2L-CdI2 (antiparallel, AbC AcB → AbC BaC sliding), sites labeled bottom to top, uppercase for anions and lowercase for cations; optB86b-vdW (remark: not checked against measurements; sensitive to the choice of valence shells); energy of a shear domain wall (Frenkel-Kontorova model) 0.422 eV/nm; energy of a tensile domain wall (Frenkel-Kontorova model) 0.727 eV/nm; width of a tensile domain wall (Frenkel-Kontorova model) 4.78 nm
bilayer of MoSSe (Se-Mo-S from the bottom) over MoSSe (S-Mo-Se from the bottom) along the sliding path from AbA BcB to AbA CaC, P = 1 GPa along the layer normal, ABC notation starting at the bottom, uppercase for anion sites; rev-vdW-DF2 (remark: not checked against measurements; sensitive to the choice of valence shells); energy of a shear domain wall (Frenkel-Kontorova model) 1.061 eV/nm; energy of a tensile domain wall (Frenkel-Kontorova model) 1.702 eV/nm; width of a tensile domain wall (Frenkel-Kontorova model) 5.36 nm